Calculated properties

NaCl-type uranium antimonide(001) surface, 9.1 Å film by rMS-RPBEl → net magnetic moment μ 1.35 μB per atom
CsNa₂TaS₄(100) surface (I-42m, tetragonal), 3.6 Å film by HSE06 hybrid DFT → calculated minimum vertical band gap 3.232 eV
Ba2NiO4 (I4/mmm), (001) surface, 6.4 Å film by HISS (remark: doubtful: the average over energy may be far from the value at the Fermi level itself, and can even change the other way) → density of states within about 0.2 eV of the Fermi energy 0.383 states/eV per atom
PbMn₂Br₆, substitutional Cl impurity at the Br site (Cl_Br) (next to 3 Mn) in a sheet, 1 in 18 by HSE06 hybrid DFT → EA 3.14 eV
Sc₂Cr₂CSi₂(100) surface (C2/m, monoclinic), 12.7 Å film by PBEsol+DMFT → maximum dynamically screened moment of a d shell in the paramagnetic state 3.570 μ_B, maximum instantaneous local moment of a d shell 3.785 μ_B
Pt3TeSe4S (Cm) by vdW-DF-C09 (remark: doubtful: it includes the strain energy of another functional's geometry) → heat of formation -0.33 eV per atom
Ag₃Al₇(110) surface (C2/m, monoclinic), 5.8 Å film by HSEsol (remark: doubtful) → density of states within about 0.2 eV of the Fermi energy 0.250 states/eV per atom
Ba₂SrMnS₄O₂ (I4/mmm, tetragonal) by OFR2 → net magnetic moment μ 0.12 μB per atom
CuAl5 (P4/mmm), Ga substituting for Al (site 1 of 3), 1 in 20 by DFT-LDA → density of states within about 0.4 eV of the Fermi energy 0.345 states/eV per atom
Co₃Ni₂ (R-3m, rhombohedral) by EAM (force field) (remark: without LO-TO splitting) → highest phonon wavenumber at q = 0 (without LO–TO splitting) 302 cm-1
UPd₅Al₂ (I4/mmm, tetragonal) by PBEsol+SOC → density of states within about 0.4 eV of the Fermi energy 0.903 states/eV per atom, largest local spin magnetic moment μ_spin 1.600 μ_B, maximum absolute m_orb over all atomic sites 2.556 μ_B
CaIrGaAl (C2/m, monoclinic) by DFT (PBEsol) → θD from the mean sound velocity 280.7 K